DFT results

With DFT-r2SCAN, we obtain for O at a regular As–As bond near the interface of Al<sub>2</sub>O<sub>3</sub> on In<sub>0.5</sub>Ga<sub>0.5</sub>As(001) with an As-terminated surface (in the In<sub>0.5</sub>Ga<sub>0.5</sub>As, 1.2 Å away from interface 1 with Al<sub>2</sub>O<sub>3</sub>, top (001) face, arsenic termination) (remark: one site in one model; one charge is only metastable; the passivant doesn't stay bonded at the defect; the defect moves or rebonds away from this site; includes a wider rearrangement of the stack; the same calculation in HSE06 missed its lab check) a (0/-2) charge transition level above the VBM of In<sub>0.5</sub>Ga<sub>0.5</sub>As of -0.09 eV.
Calculations on an In vacancy near the interface of pseudomorphic In0.5Ga0.5As on InP(001) (8.1 Å into the In0.5Ga0.5As from interface 1, at a site bonded to 4 As) with DFT-r2SCAN (remark: one site in one model; one charge is only metastable; the same calculation in HSE06 missed its lab check) yield a (-2/-3) charge transition level above the VBM of In<sub>0.5</sub>Ga<sub>0.5</sub>As of 0.41 eV.